Computed values

We ran r2SCAN, averaged at 300 K on tetragonal Cu2 Hg1 Se4 Si1 (I-42m, no. 121) and found that its mean hole mass is 0.77 mₑ. We ran a calculation of effective masses (r2SCAN on HSE06's structure, without spin-orbit coupling) on tetragonal As2 Be1 Ge1 (I-42d, no. 122) and found that its mean hole mass is 0.32 mₑ, its density-of-states mass of the electrons is 0.55 mₑ, its electron mass in the lightest direction is 0.30 mₑ, its electron mass in the heaviest direction is 0.61 mₑ, its electrons' distance to the next band at their edge is 0.17 eV and its density-of-states mass of the holes is 0.91 mₑ. We ran r2SCAN+D4, averaged at 300 K on tetragonal Cl4 O5 W2 Zn1 (I-4m2, no. 119) and found that its mean hole mass is 3.76 mₑ. We ran r2SCAN, averaged at 300 K on trigonal As2 Ca1 O6 (P-31m, no. 162) and found that its mean hole mass is 5.92 mₑ. When Hg2SiSe4 (I-4) is calculated with r2SCAN+rVV10, averaged at 300 K, the mean hole mass is 0.88 mₑ. We ran r2SCAN+rVV10, averaged at 300 K on AgZn2GaTe4 (I-42m) and found that its mean hole mass is 0.52 mₑ. When orthorhombic O3 Rb2 Zr1 (Cmc21, no. 36) is calculated with r2SCAN, averaged at 300 K, the mean hole mass is 22.90 mₑ. We ran r2SCAN, averaged at 300 K on ZnBe2N2 (R-3m) and found that its mean hole mass is 1.15 mₑ. We ran a calculation of effective masses (r2SCAN on HSE06's structure, without spin-orbit coupling) on monoclinic B1 Li1 O3 Zn1 (C2/c, no. 15) and found that its mean hole mass is 3.26 mₑ, its density-of-states mass of the electrons is 0.52 mₑ, its electron mass in the lightest direction is 0.48 mₑ, its electron mass in the heaviest direction is 0.56 mₑ, its electrons' distance to the next band at their edge is 1.53 eV and its density-of-states mass of the holes is 5.77 mₑ. We ran r2SCAN, averaged at 300 K on thortveitite-type Mg2As2O7 and found that its mean hole mass is 2.27 mₑ. We ran r2SCAN+rVV10, averaged at 300 K on SrMg5SbAs3 (P3m1) and found that its mean hole mass is 0.93 mₑ. When palmierite-type Ba3V2O8 is calculated with r2SCAN, averaged at 300 K, the mean hole mass is 3.72 mₑ. When KCd4SbP2 (R-3m) is calculated with r2SCAN+rVV10, averaged at 300 K, the mean hole mass is 0.45 mₑ. We ran r2SCAN+rVV10, averaged at 300 K on TlNbS3 (Pnma) and found that its mean hole mass is 1.30 mₑ. We ran a calculation of effective masses (r2SCAN on HSE06's structure, without spin-orbit coupling) on KLaO2 (R-3m) and found that its mean hole mass is 3.05 mₑ, its density-of-states mass of the electrons is 1.87 mₑ, its electron mass in the lightest direction is 0.69 mₑ, its electron mass in the heaviest direction is 0.96 mₑ, its electrons' distance to the next band at their edge is 1.71 eV and its density-of-states mass of the holes is 11.36 mₑ. We ran r2SCAN, averaged at 300 K on NaSnP (P63mc) and found that its mean hole mass is 0.485 mₑ.